DFT results

r²SCAN+U+rVV10 predicts that Ti3SBr4Cl3 [#143] has an effective DOS Nv (T = 300 K) of 6.7e+20 cm⁻³, a splitting between the top valence band and the next same-spin band of 0.03 eV and a depth of the opposite-spin valence-band top below the VBM of 1.10 eV.
r²SCAN+U gives PmCrWO6 [#163] an effective DOS Nv (T = 300 K) of 5.9e+20 cm⁻³, a splitting between the top valence band and the next same-spin band of 0.00 eV and a depth of the opposite-spin valence-band top below the VBM of 1.35 eV.